* amorphous InGaZnO4 (cooled at 270 K/ps), O atom (neighbours Ga at 1.87 Å (which has 4 O), Ga at 1.88 Å (4 O), In at 2.20 Å (6 O)), defect-free, quenched sample 2: LAK ΔSCF on r2SCAN geometries (remark: not checked against measurements; a learned potential made the glass) O 1s chemical shift in binding energy, referenced to the average of all O sites in the defect-free film 0.21 eV
* silylated amorphous SiO₂ at coverages of 2.1 nm⁻² for OSi(CH3)3 and 2.1 nm⁻² for OH, band of the O-H stretch of weakly hydrogen-bonded OH bonded to Si (2 modes per cell), A_cell = 1.5 nm²: rev-vdW-DF2 (remark: not checked against measurements; one small patch, and a learned potential made the glass) IR intensity per cell with the field normal to the surface 19 km/mol
* amorphous HfO2 with 6.7 F per nm², reaction F* + BuSH → SBu* + HF (BuSH = butanethiol), 1.19 nm² cell: HSE06-D3(BJ)//r2SCAN+rVV10 (remark: not checked against measurements; one patch of a glass that a learned potential made; other bonds change too; the slab has a lower form) ΔE, separated reactants → adsorbed products -0.76 eV, reaction energy between isolated reactants and isolated products 0.27 eV, by-product desorption energy 1.03 eV